{"formula": "F/GaAs(110) with 3.0 F atoms nm⁻² adsorbed on the originally clean surface", "case": "surface unit cell of 1.35 nm²", "xc": "r2SCAN+rVV10", "remark": "a rebuilt layer, which a real surface needn't reach; from a provisional projection", "baseline mean ICOHP per surviving Ga–As back bond, prior to modification, surface Ga that goes on to bond 1 added F [eV]": -5.17, "average Ga-As back-bond ICOHP after surface modification (unbroken bonds, surface Ga with 1 added F) [eV]": -5.16}